{"formula": "Ga4Al2N5P", "sg": "Cm", "case": "S substituting for P, 1/6 substitution", "xc": "LDA", "remark": "doubtful: it includes the strain energy of another functional's geometry", "substitutional energy [eV]": -0.68}
{"formula": "Pt2Si (diplatinum silicide)", "sg": "P31m", "case": "Pb substituting for Si (site 1 of 2), 1/9 substitution", "xc": "r²SCAN", "density of states within about 0.4 eV of the Fermi energy [states/eV per atom]": 0.173}